Calculated properties

## HfO2 (Pca21), Al on Hf's site next to interstitial H, charge -1, spin 1/2, about C1 symmetry, nucleus: O with 4 Hf at 2.10 to 2.27 Å, 2.27 Å from the atom with the most spin
hybrid DFT (HSE06) results
remark: this charge is never the stable one; the electron may be partly the host's own
isotropic ¹⁷O hyperfine coupling a: -13.4 MHz
axial ¹⁷O hyperfine coupling b (A∥ = a + 2b): -6.82 MHz
net spin on the atom (in its Voronoi cell): 0.093 electrons
net s spin on the atom (in its PAW sphere): 0.001 electrons
net p spin on the atom (in its PAW sphere): 0.024 electrons

## ordered Hf0.5Zr0.5O2 (#7), (C_O–Si_Hf) defect complex, polar orthorhombic phase, Hf and Zr in alternate (001) planes, charge +1, spin 1/2, on the O site with 2 Hf and 1 Zr at a mean 2.11 Å, about C1 symmetry, nucleus: O with 1 C at 1.44 Å, 1 Hf at 2.13 Å and 2 Zr at 2.26 to 2.87 Å, 1.44 Å from the atom with the most spin
DD-PBE0 on HSE06 geometries results
isotropic ¹⁷O hyperfine coupling a: -6.09 MHz
axial ¹⁷O hyperfine coupling b (A∥ = a + 2b): -13.3 MHz
quadrupole coupling eQVzz/h of ¹⁷O: -7.63 MHz
net spin on the atom (in its Voronoi cell): 0.077 electrons

## α-quartz silica, (Al_Si–Li_i) defect complex, charge -1, spin 1/2, about C1 symmetry, nucleus: O with 2 Si at 1.60 to 1.67 Å, 1.67 Å from the atom with the most spin
DD-PBE0 on HSE06 geometries results
remark: this charge is never the stable one
isotropic ¹⁷O hyperfine coupling a: -100 MHz
axial ¹⁷O hyperfine coupling b (A∥ = a + 2b): -15.0 MHz
quadrupole coupling eQVzz/h of ¹⁷O: -5.03 MHz
net spin on the atom (in its Voronoi cell): 0.113 electrons

## rutile TiO2 (P42/mnm), Mg on Ti's site next to Mg on Ti's site, charge -1, spin 1/2, about C1 symmetry, nucleus: O with 1 O at 1.32 Å, 1 Mg at 2.07 Å and 1 Ti at 2.16 Å, with the most spin
DD-PBE0 on HSE06 geometries results
remark: this charge is never the stable one
isotropic ¹⁷O hyperfine coupling a: -33.3 MHz
axial ¹⁷O hyperfine coupling b (A∥ = a + 2b): -80.1 MHz
net spin on the atom (in its Voronoi cell): 0.460 electrons